Simulation summary

Ca3 O12 Sr1 Ti4(001) slab in #6 by r2SCAN meta-GGA → surface energy σ 1.15 J/m^2
Ge1 Nb1 Th1(001) slab in #129 by r2SCAN meta-GGA → surface energy σ 1.10 J/m^2
Ca1 Li1 Mg1 S4 Y1(10-1) slab in #10 by r²SCAN+rVV10 → surface energy σ 0.63 J/m^2
Cr4 N5 Zr1(310) slab in #87 by r2SCAN meta-GGA → surface energy σ 1.46 J/m^2